{"formula": "ScInBiO2", "sg": "I4mm, tetragonal", "xc": "LDA", "remark": "doubtful: the cell and its end members may not have kept one structure", "mixing enthalpy with respect to I4/mmm Sc2BiO2 and I4/mmm In2BiO2 [meV atom⁻¹]": 10.07}